We ran LDA on the (100) facet of WMg (space group Cmmm) (6.7-Å-thick slab) (remark: doubtful: it includes the strain energy of another functional's geometry) and found that its surface energy is 2.20 J m⁻².
We ran PET-OMat-S+D3(BJ) (machine-learned potential) on the (11-20) facet of ZnGeN2 (space group R3m) (6.4-Å-thick slab) and found that its surface energy is 1.52 J m⁻².
When the (001) facet of scheelite ThGeO4 (11.5-Å-thick slab) is calculated with r2SCAN, the surface energy is 1.08 J m⁻².
When the (10-10) facet of ordered Sr0.5Ca0.5Mg2 (space group P6_3mc) (5.5-Å-thick slab) is calculated with PET-MAD-S 1.6 (machine-learned potential), the surface energy is 0.62 J m⁻².
When the (11-20) surface of Mg2Sn2As3 (space group R3m) (10.1 Å film) is calculated with PBE, the surface energy is 0.34 J m⁻².
We ran PBE on the (100) facet of WNb (space group Cmmm) (6.4-Å-thick slab) (remark: doubtful: it includes the strain energy of another functional's geometry) and found that its surface energy is 3.42 J m⁻².
When the (110) surface of MoGeSi (space group I4mm) (9.2 Å film) is calculated with PBEsol, the surface energy is 2.18 J m⁻².
When the (110) surface of Ni3Ga4 (space group C2/m) (10.9 Å film) is calculated with LDA (VWN) (remark: doubtful: it includes the strain energy of another functional's geometry), the surface energy is 1.43 J m⁻².
When the (010) facet of ordered Hf0.5Ti0.5Si (space group P2_1/m) (5.5-Å-thick slab) is calculated with SevenNet-l3i5 (machine-learned potential), the surface energy is 1.90 J m⁻².
We ran PET-OMAD-S (machine-learned potential) on the (11-20) surface of PbSnSTe (space group R3m) (6.6 Å film) and found that its surface energy is 0.49 J m⁻².
We ran PBE on the (100) facet of Ru2TaTi (space group Pmma) (6.7-Å-thick slab) and found that its surface energy is 2.27 J m⁻².
We ran PBE on the (001) surface of B20 MnSi (space group P213) (6.8 Å film) and found that its surface energy is 2.06 J m⁻².